GaBP2 (#115) by DFT-PBE → hole eff. mass (directional harmonic avg.) 0.242 m0
antifluorite disodium selenide (#225) by DFT-PBE → hole eff. mass (directional harmonic avg.) 0.727 m0
gallium monoarsenide, P = 4 GPa by RPBE → hole eff. mass (directional harmonic avg.) 0.117 m0; vs measured: GaAs (F-43m) at ambient pressure: hole mass 0.5 m_e (298 K)
MgZn3Se4 (Cm) by DFT-PBE → hole eff. mass (directional harmonic avg.) 0.316 m0, mixing enthalpy with respect to P63mc ZnSe and P63mc MgSe 10.80 meV atom⁻¹
zinc-blende cadmium(II) selenide by WC → hole eff. mass (directional harmonic avg.) 0.122 m0; vs measured: CdSe (P63mc): hole mass 0.6 m_e
AlB2N3 (I-4m2), +1.6% biaxial strain in the (001) plane by PBE+D3(BJ) → hole eff. mass (directional harmonic avg.) 0.829 m0
MgHgS2 (#115), +1% equibiaxial strain in (001) by DFT-r2SCAN → hole eff. mass (directional harmonic avg.) 0.419 m0, E_strain 0.673 meV atom⁻¹, average in-plane stress (tensile positive) 0.465 GPa
cubic SrF2 (Fm-3m), at 10 GPa by DFT-PBE (remark: doubtful) → hole eff. mass (directional harmonic avg.) 2.082 m0
YScN2 (#156) by DFT-r2SCAN → hole eff. mass (directional harmonic avg.) 0.461 m0
α-Zr2N2S, +1% equibiaxial strain in (0001) by DFT-PBEsol → hole eff. mass (directional harmonic avg.) 0.421 m0, isotropic shear modulus μ (Hill approximation) 82.54 GPa, Hill-averaged Young's modulus 211.3 GPa, stiffness matrix element C11 270.4 GPa, stiffness matrix element C12 130.7 GPa
wolframite InTaO4 (P2/c), on the lattice of YTaO4 by DFT (LDA) (remark: doubtful) → hole eff. mass (directional harmonic avg.) 3.217 m0
B2PSb (#160), uniaxial ε_[0001] = +3%, ε⊥ = 0 by PBE+D3 (remark: doubtful: the gap is so narrow that the bands may be inverted) → hole eff. mass (directional harmonic avg.) 0.263 m0
AgScO2 (P63/mmc), on the lattice of AgGaO2 by DFT (LDA) → hole eff. mass (directional harmonic avg.) 0.738 m0
sellaite (magnesium difluoride) by LAK → hole eff. mass (directional harmonic avg.) 2.883 m0
GaAlN2 (#156), +2.4% equibiaxial strain in (0001) by DFT-PBE → hole eff. mass (directional harmonic avg.) 0.665 m0
tetragonal zirconium oxide by DFT-PBE (remark: doubtful) → hole eff. mass (directional harmonic avg.) 1.478 m0
lithium zirconium nitride (#164) by DFT-PBEsol → hole eff. mass (directional harmonic avg.) 0.496 m0, isotropic shear modulus μ (Hill approximation) 119.6 GPa, Hill-averaged Young's modulus 279.2 GPa, stiffness matrix element C11 366.6 GPa, stiffness matrix element C12 68.40 GPa
lithium fluoride, -0.5% equibiaxial strain in (111) by PBEsol+D3(BJ) (remark: doubtful) → hole eff. mass (directional harmonic avg.) 2.286 m0
zinc monoselenide, (001)-plane biaxial strain: +2.25%, cell clamped out of plane by DFT-PBE → hole eff. mass (directional harmonic avg.) 0.218 m0, E_strain 8.935 meV atom⁻¹, average in-plane stress (tensile positive) 2.547 GPa; vs measured: unstrained ZnSe (F-43m): hole mass 0.6 m_e (density-of-states)
zinc-blende boron monoarsenide, P = 12 GPa by DFT (LDA) → hole eff. mass (directional harmonic avg.) 0.241 m0
GaB2N2P (I-4m2), +3.6% biaxial strain in the (001) plane, other dimensions held by DFT-PBEsol → hole eff. mass (directional harmonic avg.) 0.353 m0, E_strain 34.52 meV atom⁻¹, average in-plane stress (tensile positive) 15.07 GPa
MgZnSe2 (P3m1) by DFT-PBEsol → hole eff. mass (directional harmonic avg.) 0.334 m0, isotropic shear modulus μ (Hill approximation) 18.99 GPa, Hill-averaged Young's modulus 51.11 GPa, stiffness matrix element C11 82.37 GPa, stiffness matrix element C12 43.80 GPa
3C-carborundum, P = 20 GPa by PW91 → hole eff. mass (directional harmonic avg.) 0.530 m0; vs measured: SiC (3C, F-43m) at ambient pressure: hole mass 0.45 m_e
O3-NaRhO2, -1.5% equibiaxial strain in (0001) by DFT-PBEsol → hole eff. mass (directional harmonic avg.) 3.619 m0, E_strain 4.884 meV atom⁻¹, average in-plane stress (tensile positive) -4.688 GPa
ZnCSe3 (#167) by DFT-r2SCAN (remark: doubtful: the gap is so narrow that the bands may be inverted) → hole eff. mass (directional harmonic avg.) 0.398 m0
trilithium antimonide (#225) by DFT-r2SCAN → hole eff. mass (directional harmonic avg.) 0.299 m0
Mg4H3F5 (#44) by DFT-PBE → hole eff. mass (directional harmonic avg.) 1.592 m0, mixing enthalpy with respect to P42/mnm MgF2 and P42/mnm MgH2 18.38 meV atom⁻¹
zinc-blende InP (F-43m), at 2 GPa by DFT-r2SCAN → hole eff. mass (directional harmonic avg.) 0.177 m0; vs measured: InP (F-43m) at ambient pressure: hole mass 0.6 m_e (298 K, density-of-states)
BeTe (F-43m), +2% uniaxial strain along [111] by PW91 → hole eff. mass (directional harmonic avg.) 0.292 m0, E_strain 3.138 meV atom⁻¹, stress along the uniaxial loading direction (positive for tension) 2.208 GPa
cubic aluminum monophosphide, uniaxial strain ∥ [001]: +2.4% by DFT-PBEsol → hole eff. mass (directional harmonic avg.) 0.339 m0, isotropic shear modulus μ (Hill approximation) 45.77 GPa, Hill-averaged Young's modulus 116.2 GPa, E_strain 3.140 meV atom⁻¹, stress along the uniaxial loading direction (positive for tension) 2.119 GPa
ScAlN2 (#123), uniaxial strain ∥ [110]: +2.4% by DFT-PBEsol → hole eff. mass (directional harmonic avg.) 0.282 m0, isotropic shear modulus μ (Hill approximation) 171.0 GPa, Hill-averaged Young's modulus 405.0 GPa, E_strain 5.759 meV atom⁻¹, stress along the uniaxial loading direction (positive for tension) 7.601 GPa
B1 strontium monosulfide, uniaxial strain ∥ [001]: +0.5% by PW91 → hole eff. mass (directional harmonic avg.) 0.523 m0